Simulation summary

1. ordered Ga0.875Al0.125As [F-43m, No. 216], potassium in an interstitial position (K_i), alloy with ordered site occupancies: DD-RSH-CAM nearest-neighbour distance dNN of K (neighbour: Ga), charge +1 2.71 Å